CuPt-ordered Ga0.5Al0.5As by HSE -> valence-band N_v*K* at the HSE06 level 1.4, smallest principal hole effective mass (HSE06) 0.43 m0, HSE06 hole effective mass along the heaviest direction 0.58 m0, HSE06 minimum direct VB1–VB2 splitting near the VBM 0.02 eV, assured hole Fermi surface complexity factor (HSE06) 1.4, assured hole DOS mass m_dh calculated with the HSE06 hybrid functional 0.59 m0
MgAs2 (space group I4_122) by HSE -> valence-band N_v*K* at the HSE06 level 1.0, smallest principal hole effective mass (HSE06) 0.23 m0, HSE06 hole effective mass along the heaviest direction 0.69 m0, HSE06 minimum direct VB1–VB2 splitting near the VBM 0.51 eV, assured hole Fermi surface complexity factor (HSE06) 1.0, assured hole DOS mass m_dh calculated with the HSE06 hybrid functional 0.42 m0
CdBeTe2 (space group I-42d) by HSE -> valence-band N_v*K* at the HSE06 level 1.2, smallest principal hole effective mass (HSE06) 0.46 m0, HSE06 hole effective mass along the heaviest direction 0.51 m0, HSE06 minimum direct VB1–VB2 splitting near the VBM 0.00 eV, assured hole Fermi surface complexity factor (HSE06) 1.2, assured hole DOS mass m_dh calculated with the HSE06 hybrid functional 0.57 m0
MgBe4Se2S3 (space group Imm2) by HSE -> valence-band N_v*K* at the HSE06 level 3.4, smallest principal hole effective mass (HSE06) 0.22 m0, HSE06 minimum direct VB1–VB2 splitting near the VBM 0.27 eV, assured hole Fermi surface complexity factor (HSE06) 3.4, assured hole DOS mass m_dh calculated with the HSE06 hybrid functional 1.16 m0
BeB12N2 (space group R-3m) by HSE -> valence-band N_v*K* at the HSE06 level 3.6, smallest principal hole effective mass (HSE06) 0.43 m0, HSE06 hole effective mass along the heaviest direction 0.60 m0, HSE06 minimum direct VB1–VB2 splitting near the VBM 0.87 eV, assured hole Fermi surface complexity factor (HSE06) 1.1, assured hole DOS mass m_dh calculated with the HSE06 hybrid functional 0.57 m0
CdBeSe2 (space group I-42d) by HSE -> valence-band N_v*K* at the HSE06 level 0.9, smallest principal hole effective mass (HSE06) 0.58 m0, HSE06 hole effective mass along the heaviest direction 0.73 m0, HSE06 minimum direct VB1–VB2 splitting near the VBM 0.05 eV, assured hole Fermi surface complexity factor (HSE06) 0.9, assured hole DOS mass m_dh calculated with the HSE06 hybrid functional 0.64 m0
ordered Hg0.125Cd0.875Te (space group F-43m) by HSE -> valence-band N_v*K* at the HSE06 level 1.9, smallest principal hole effective mass (HSE06) 0.49 m0, HSE06 hole effective mass along the heaviest direction 0.49 m0, HSE06 minimum direct VB1–VB2 splitting near the VBM 0.00 eV, assured hole Fermi surface complexity factor (HSE06) 1.9, assured hole DOS mass m_dh calculated with the HSE06 hybrid functional 0.76 m0
ZnBeS2 (space group Pna2_1) by HSE -> valence-band N_v*K* at the HSE06 level 0.9, smallest principal hole effective mass (HSE06) 0.88 m0, HSE06 hole effective mass along the heaviest direction 1.48 m0, HSE06 minimum direct VB1–VB2 splitting near the VBM 0.04 eV, assured hole Fermi surface complexity factor (HSE06) 0.9, assured hole DOS mass m_dh calculated with the HSE06 hybrid functional 1.02 m0